Computed values

rhombohedral ordered In0.75Ga0.25As0.25Sb0.75 in R3m, no. 160, (10-10) in-plane biaxial strain of -1.6%; GGA-PBEsol; strain perpendicular to the (10-10) plane 1.314 %